Calculated properties

According to HSE06+D3(BJ), Te3As4 (C2/m) has an electronic density of states near the Fermi level (within about 0.4 eV) of 0.089 states/eV per atom.